Within r2SCAN+D3(BJ), AlGa2BAs4 (space group No. 25) is found to have an E_form of 0.25 eV per atom.